A15 Mo3Sn, Hf_Mo, sublattice concentration 1/24 by HSE06 => electronic DOS in a window of about ±0.4 eV centered on the Fermi energy 0.444 states/eV per atom
WTiSi3C5 [P3m1, no. 156], N_C (next to 1 Si and 3 Ti), sublattice concentration 1/20 by PBEsol (remark: doubtful: the cells may differ in a second way, such as a distortion that only some of them made, so their differences needn't come from the stated change) => electronic DOS in a window of about ±0.4 eV centered on the Fermi energy 0.302 states/eV per atom
TaW2SnS8 [Imm2, no. 44], F_i (q = 0), supercell size: 24 atoms by rVV10 (remark: doubtful: the cells may differ in a second way, such as a distortion that only some of them made, so their differences needn't come from the stated change) => electronic DOS in a window of about ±0.4 eV centered on the Fermi energy 0.134 states/eV per atom
Ca3TaO6 [R-3, no. 148] by v2-sregTM => electronic DOS in a window of about ±0.4 eV centered on the Fermi energy 0.964 states/eV per atom
Rh14CuAl [P4/mmm] by r2SCAN+SOC => electronic DOS in a window of about ±0.4 eV centered on the Fermi energy 1.238 states/eV per atom
CePd2Zn3 [P6/mmm, no. 191], Ag_Zn, sublattice concentration 1/18 by LDA => electronic DOS in a window of about ±0.4 eV centered on the Fermi energy 1.940 states/eV per atom, spin polarization near the Fermi level 40.18 %, total spin magnetic moment of the cell 4.406 μB, maximum local spin moment 0.601 μB
BaIrPdIn2 [Cmme, no. 67] by PBEsol => electronic DOS in a window of about ±0.4 eV centered on the Fermi energy 0.553 states/eV per atom
TiAl3-type Pd3In, Re_Pd (site 2 of 2), sublattice concentration 1/24 by optPBE-vdW => electronic DOS in a window of about ±0.4 eV centered on the Fermi energy 0.592 states/eV per atom